Simulation summary

According to PBEsol on HSE06 geometries, substitutional Sc on the Hf site in monoclinic HfO₂ (charge +1, spin 1, about C1 symmetry) (remark: a lower, rearranged state exists) has a N↑ − N↓ summed over all Hf atoms of -0.05 electrons, a N↑ − N↓ summed over all O atoms of 2.07 electrons and a N↑ − N↓ summed over all Sc atoms of -0.01 electrons.